First-principles data

compound, case, theory, remark, O 1s core-level binding energy shift relative to the O average in the defect-free film [eV]
low-density amorphous InGaZnO4 (5.24 g/cm³), "O atom (neighbours Ga at 1.91 Å (which has 3 O), Zn at 1.93 Å (4 O), Zn at 2.02 Å (3 O), Zn at 2.09 Å (4 O); 2.68 Å from the defect) at an O vacancy holding one H (charge -1; as H on metal; the missing O was bonded to 1 In, 1 Ga and 1 Zn; nearest metals In at 1.5 Å, Ga at 1.7 Å, Zn at 1.9 Å, Zn at 3.4 Å and Zn at 3.4 Å)", LAK ΔSCF on r2SCAN geometries, "not checked against measurements; a learned potential made the glass; metals trap two of the electrons, and in HSE06 such forms are almost never as stable as charge +1; without the cell's charged background, about 0.2 eV higher per unit of positive charge", -0.01